DFT results

Ti5Co4Al (P4/mmm), (110) surface, 8.1 Å film | DFT-PBEsol | surface energy: 1.9 J/m²
InCo4S8(001) slab (F-43m), 9.6 Å film | DFT-r2SCAN (remark: doubtful: it includes the strain energy of another functional's geometry) | surface energy: 0.3 J/m²
Al6Ti(100) slab (C2/m), 14.2 Å film | DFT-PBEsol | surface energy: 1.0 J/m²
PtCo2Fe(100) slab (I-4m2), 5.4 Å film | EAM (force field) | surface energy: 2.4 J/m²
Mo4W4Nb3(100) slab (C2/m), 14.3 Å film | r²SCAN+D3(BJ) (remark: doubtful: it includes the strain energy of another functional's geometry) | surface energy: 4.2 J/m²
CuMoTi6(100) slab (I4/mmm), 10.7 Å film | SOGGA (remark: doubtful: it includes the strain energy of another functional's geometry) | surface energy: 2.1 J/m²
half-Heusler PdMgSb(110) slab, 19.9 Å film | r²SCAN+SOC (remark: doubtful: it includes the strain energy of another functional's geometry) | surface energy: 1.0 J/m²
CaP4 (P21/c), (010) surface, 12.9 Å film | HISS (remark: doubtful: it includes the strain energy of another functional's geometry) | surface energy: 0.9 J/m²
BaMgPt2Al (I-4m2), (100) surface, 4.3 Å film | r²SCAN+SOC (remark: doubtful: it includes the strain energy of another functional's geometry) | surface energy: 0.9 J/m²
RhBa3C3N3(0001) slab (P6_3/m), 11.5 Å film | HISS (remark: doubtful: it includes the strain energy of another functional's geometry) | surface energy: 0.6 J/m²
NbFeGe2(100) slab (P4/nmm), 7.2 Å film | PET-OMat-S (machine-learned potential) | surface energy: 1.7 J/m²
ScSe(11-20) slab (P6_3/mmc), 7.5 Å film | DFT (LDA) (remark: doubtful: it includes the strain energy of another functional's geometry) | surface energy: 1.1 J/m²
Cu2NiRu(11-20) slab (R3m), 6.4 Å film | DFT-r2SCAN (remark: doubtful: the cells may be in different spin or electronic states, so their differences needn't come from the stated change) | surface energy: 2.2 J/m²
BiCo2O6(11-20) slab (P-31m), 9.7 Å film | PET-OMat-S (machine-learned potential) | surface energy: 0.9 J/m²
Ni8Co3(100) slab (C2/m), 11.3 Å film | DFT-HSE06 (remark: doubtful: it includes the strain energy of another functional's geometry) | surface energy: 1.8 J/m²
K2MgH4 (I4/mmm), (001) surface, 6.7 Å film | BEEF-vdW | surface energy: 0.2 J/m²
Ni2W(10-10) slab (P6/mmm), 7.0 Å film | BEEF-vdW | surface energy: 2.7 J/m²
HfBe2(11-20) slab (P6/mmm), 15.1 Å film | MS0 (remark: doubtful: it includes the strain energy of another functional's geometry) | surface energy: 2.7 J/m²
BiSn2Zn(11-20) slab (R3m), 4.4 Å film | DFT-PBEsol | surface energy: 0.4 J/m²
GaTi5Sb2(101) slab (I4/mcm), 6.9 Å film | DFT-r2SCAN | surface energy: 1.7 J/m²
HgCd4Te5(100) slab (I-4m2), 6.9 Å film | r²SCAN+D3(BJ)-ATM (remark: doubtful: it includes the strain energy of another functional's geometry) | surface energy: 0.3 J/m²
Cs2NpBr6 (Fm-3m), (111) surface, 12.7 Å film | PBEsol+SOC | surface energy: 0.1 J/m²
CaZnPH (P63mc), (11-20) surface, 7.9 Å film | PET-OMAD-S (machine-learned potential) | surface energy: 0.8 J/m²
AuNiY(001) slab (P2_1/c), 3.4 Å film | DFT-PBEsol | surface energy: 1.6 J/m²